Simulation summary

Q: What does r²SCAN molecular dynamics give for a recoil event initiated on the fluorine sublattice of aluminum fluoride (α-AlF₃, CN = 2 (Al), 176 atoms, 0 K, knock-on ~3° from [112̄0], 39° from the closest bond, miss distance 0.2 Å to the F atom 4.8 Å in front)?
A: The max. PKA displacement (E_PKA = 11.9 eV) is 1.66 Å, the max. PKA displacement (E_PKA = 14.3 eV) is 1.99 Å, the max. PKA displacement (E_PKA = 17.2 eV) is 2.41 Å, the max. PKA displacement (E_PKA = 20.6 eV) is 2.85 Å, the max. PKA displacement (E_PKA = 22.6 eV) is 3.67 Å and the max. PKA displacement (E_PKA = 24.8 eV) is 3.64 Å.

Q: What does r²SCAN+rVV10 give for an SnS-type monolayer of Pb2STe (Pb and S above, Pb and Te below) (in a form with no polar shift, on its own relaxed lattice) (remark: not checked against measurements)?
A: The total energy with respect to the polar structure is 53.53 meV per 4-atom cell.